V$_2$IrC [R3m, No. 160] by SevenNet-0 (machine-learned potential) => lowest optical phonon at the zone centre (negative if imaginary) 71.71 cm⁻¹